First-principles data

Compound; Symmetry; Theory; Formation energy [eV/atom]
NiSnPd3Al; No. 187; DFT (r2SCAN); -0.46
Cs6O2ClBr; Cmmm; hybrid DFT (HSE06); -1.34